At the r2SCAN+U+rVV10 level, NiPNO<sub>5</sub> in Pmn2<sub>1</sub> (remark: elastically unstable) shows a density of 2.76 g/cm³.